Calculated properties

At the HSE12 level, KNa2As (Fm-3m) shows an elastic constant C44 of 17.39 GPa, a Poisson's ratio (Hill average) of 0.227, a longitudinal speed of sound in a polycrystal of 4.010 km/s, a transverse speed of sound in a polycrystal of 2.385 km/s and an elastic Debye temperature of 269.9 K.